Computed values

- Nb3WV2C6 (space group Pm), Mo substituting for Nb (site 3 of 3), 1 in 6: r²SCAN density of states within about 0.4 eV of the Fermi level 0.427 states/eV per atom
- Ti$_2$Co$_3$Ga (space group P$\bar{3}$m1): MACE-MPA-0 (machine-learned potential) (remark: without LO-TO splitting) top optical phonon 280 cm-1